Q: What does r2SCAN meta-GGA give for Li3Te2 (space group P6/mmm)?
A: The cell volume per atom is 23.1 Å^3/atom.

Task: estimate the r2SCAN meta-GGA result for Mn2BeSi3 (space group Amm2).
Answer: cell volume per atom 10.5 Å^3/atom

Task: estimate the r²SCAN+U+rVV10 result for orthorhombic Bi$_{2}$Co$_{2}$O$_{5}$ (space group No. 56).
Answer: cell volume per atom 15.1 Å^3/atom

Q: What does r²SCAN+U give for orthorhombic SrFeSiO$_{4}$ (space group No. 62)?
A: The cell volume per atom is 13.6 Å^3/atom.